Task: estimate the optB86b-vdW on r²SCAN geometries result for Au diffusion by exchange with a vacancy in OsAl [Pm-3m] (occupying the Al lattice site, associated with a missing Al atom) (remark: the same calculation in r2SCAN missed its lab check; a lower, disordered structure isn't counted; an upper bound).
Answer: activation energy of diffusion at a fixed vacancy concentration 3.42 eV

Task: estimate the PBEsol on r²SCAN geometries result for Sc diffusion by exchange with a vacancy in titanium monosilicide (TiSi) [Pnma] (Ti-site substitution plus Ti vacancy, b < c < a cell convention) (remark: the same calculation in r2SCAN missed its lab check).
Answer: activation energy of diffusion at a fixed vacancy concentration 3.21 eV

Task: estimate the optB86b-vdW on r²SCAN geometries result for Nb diffusion by exchange with a vacancy in ruthenium monosilicide (RuSi) [Pm-3m] (occupying the Ru lattice site, associated with a missing Ru atom) (remark: the same calculation in r2SCAN missed its lab check; may not be converged with the cell's size; an upper bound).
Answer: activation energy of diffusion at a fixed vacancy concentration 3.23 eV

Task: estimate the PBEsol on r²SCAN geometries result for Rh diffusion by exchange with a vacancy in molybdenum mononitride (MoN) [Pnma] (Mo-site substitution plus Mo vacancy, b < c < a cell convention) (remark: the same calculation in r2SCAN missed its lab check; the perfect host can distort, which makes this less sure).
Answer: activation energy of diffusion at a fixed vacancy concentration 2.72 eV

Q: What does RPBE on r²SCAN geometries give for Ge diffusion by exchange with a vacancy in Ni2Al3 [P-3m1] (starting from Ge_Ni + V_Ni, lowest-energy pair with Ge moved to the Al site) (remark: the same calculation in r2SCAN missed its lab check; an upper bound)?
A: The activation energy of diffusion at a fixed vacancy concentration is 2.29 eV.

Q: What does PBEsol on r²SCAN geometries give for Sb diffusion by exchange with a vacancy in divanadium nitride (V2N) [P-31m] (occupying the V lattice site, associated with a missing V atom) (remark: the same calculation in r2SCAN missed its lab check)?
A: The activation energy of diffusion at a fixed vacancy concentration is 2.14 eV.

Task: estimate the PBEsol on r²SCAN geometries result for Cd diffusion by exchange with a vacancy in zirconium disilicide (ZrSi2) [Cmcm] (substitutional on the Si site, bound to V_Si, lattice parameters c < a < b) (remark: the same calculation in r2SCAN missed its lab check).
Answer: activation energy of diffusion at a fixed vacancy concentration 1.26 eV

Q: What does RPBE on r²SCAN geometries give for Li migration by the vacancy mechanism in TaN [P-6m2] (on Ta's site, paired with a vacancy of Ta) (remark: the same calculation in r2SCAN missed its lab check; a structure wasn't relaxed in its final electronic state)?
A: The activation energy of diffusion at a fixed vacancy concentration is 1.95 eV.

Task: estimate the optB86b-vdW on r²SCAN geometries result for Be diffusion by exchange with a vacancy in molybdenum monocarbide (MoC) [P-6m2] (occupying the Mo lattice site, associated with a missing Mo atom) (remark: the same calculation in r2SCAN missed its lab check).
Answer: activation energy of diffusion at a fixed vacancy concentration 2.15 eV

Task: estimate the PBEsol on r²SCAN geometries result for Cd diffusion by exchange with a vacancy in nickel monosilicide (NiSi) [Pnma] (replacing silicon, paired with a silicon vacancy, b the shortest and c the longest axis) (remark: the same calculation in r2SCAN missed its lab check; an upper bound).
Answer: activation energy of diffusion at a fixed vacancy concentration 1.53 eV